First-principles data

Calculations on one Ne atom on free-standing pristine monolayer InSe (in its physisorption well) with HSE06-D3(BJ) on r2SCAN+rVV10 geometries yield a calculated E_LUMO − E_HOMO at Γ (64 sheet atoms per periodic cell) of 2.51 eV.
With rev-vdW-DF2, we obtain for the reaction Rh(C2H4)2(acac)* → Rh(C2H4)(acac)* + C2H4* on Rh(211) precovered with 11.2 B per nm² (1.78 nm² cell, acac: acetylacetonate) (remark: DFT didn't follow the whole path) a d(Rh–C) at the transition state for the bond being cleaved of 2.10 Å, a magnitude of the imaginary frequency at the transition state in the rigid-slab approximation of 22 cm⁻¹, a net Bader charge of the adsorbate at the transition state of -0.56 e and a zero-point energy correction to the forward activation energy of -0.02 eV.
With ωB97M-V//ωB97X-D3(BJ), we obtain for the gas-phase ligand exchange SiH2(OCH3)2 + AlH3 → SiH3OCH3 + AlH2(CH3O) a quantum tunnelling correction factor at 100 °C from the Eckart model for the highest transition state of 1, a quantum tunnelling correction factor at 200 °C from the Eckart model for the highest transition state of 1, a quantum tunnelling correction factor at 300 °C from the Eckart model for the highest transition state of 1 and a quantum tunnelling correction factor at 400 °C from the Eckart model for the highest transition state of 1.
Calculations on the reaction Ru(acac)2(CO)2* → Ru(acac)(CO)2* + acac* on Al-terminated RuAl(100) precovered with 2.5 CH3 per nm² (1.61 nm² cell, acac: acetylacetonate) with rev-vdW-DF2 (remark: this method missed its lab check on clean surfaces' barriers) yield a reaction barrier measured from the adsorbed reactant of 0.91 eV.
Calculations on a Mg–H defect pair (Mg_Si–H_i) in 4H-carborundum [P6_3mc, #186] (on the quasi-cubic site of Si, net spin 2 μB at charge +1 and 1 μB at charge 0, in a metastable form at charge +1) with r2SCAN (remark: one charge would lose its carrier to a band; such values missed their lab check) yield an emission FWHM at 0 K for electron capture in charge state +1 of 0.29 eV.
With ωB97M-V/SMD//B3LYP-D4, we obtain for aqueous Si–Si bond cleavage in SiF3-SiH3 (a cluster model of silicon) by H2O with the assistance of H3PO4 (3 further explicit waters, etchant at 1 mol/L, associative path) (remark: this method missed its lab check) a gas-phase electronic energy component of the Gibbs free energy of activation at 25 °C of 121.5 kJ mol⁻¹, an implicit-solvent correction to the activation free energy at 25 °C of -61.6 kJ mol⁻¹, a ΔZPVE term in ΔG‡ (25 °C) of 1.2 kJ mol⁻¹, a thermal enthalpy correction to ΔG‡ (excluding ZPE) at 25 °C of -2.6 kJ mol⁻¹ and a −TΔS contribution to ΔG‡ at 25 °C of 60.0 kJ mol⁻¹.
Calculations on Co [Fm-3m] (in tension along [100], other stresses relaxed) with PBEsol (remark: not checked against measurements; approximate; only a few wavevectors were tested) yield an ideal strength (true stress, limited by phonon instability) of 25.5 GPa and a tensile engineering strain at first instability of 13.1 %.
Calculations on an O atom (bonded to 3 Ga; 3.17 Å from the defect) at an O vacancy holding one H (charge -1; as H on metal; the missing O was bonded to 3 Ga; nearest metals Ga at 1.5 Å, Ga at 1.8 Å, Ga at 2.2 Å, Ga at 3.3 Å and Ga at 3.4 Å) in amorphous Ga2O3 with r2SCAN (remark: such values missed their lab check; a learned potential made the glass; metals trap two of the electrons) yield a C_Q(¹⁷O) of 5.76 MHz and an asymmetry parameter η of the electric field gradient tensor of 0.15.